First-principles data

We ran transition-state theory on optB88-vdW//r2SCAN+rVV10 on the reaction [C2H3O2]* + RuCp2 → C5H5* + [C2H3O2]Ru(C5H5) (RuCp2 = bis(cyclopentadienyl)ruthenium) at a full inhibitor layer of acetic acid (bound by AcOH + OH* → C2H3O2* + H2O; 3.4 per nm²) on amorphous SiO2 surface bearing 4.1 OH groups per nm² (1.45 nm² cell, gas at 10 Pa) (remark: not checked against measurements; from a constrained structure, not a true saddle; one patch of a glass that a learned potential made; the separated products may be too high; the slab has a lower form; with estimated vibrations) and found that its log10 of the net turnover frequency in s⁻¹ at 150 °C, neglecting competing reactions is -35.5, its log10 of the net turnover frequency in s⁻¹ at 250 °C, neglecting competing reactions is -28.9 and its log10 of the net turnover frequency in s⁻¹ at 350 °C, neglecting competing reactions is -24.4.
When the reaction N-[C4H8O]* + Hf(OtBu)4 → N-Hf(OtBu)3* + [C4H8O]OtBu* (Hf(OtBu)4 = tetrakis(tert-butoxo)hafnium) at a full inhibitor layer of butanal (bound by butanal → C4H8O*; 0.9 per nm²) on amorphous Si3N4 with 4.3 NH2 and 4.3 NH per nm² (1.16 nm² cell, gas at 10 Pa) is calculated with transition-state theory on r2SCAN+rVV10 (remark: not checked against measurements; a higher saddle may lie on the way; an unconfirmed saddle; crowded by its periodic images; its edge-sharing tetrahedra may be unusually reactive; one patch of a glass that a learned potential made; the product can fall back, so it assumes a further step that takes 1 s; the slab has a lower form; with estimated vibrations), the log10 of the net turnover frequency in s⁻¹ at 150 °C, neglecting competing reactions is -22.4, the log10 of the net turnover frequency in s⁻¹ at 250 °C, neglecting competing reactions is -21.0 and the log10 of the net turnover frequency in s⁻¹ at 350 °C, neglecting competing reactions is -20.8.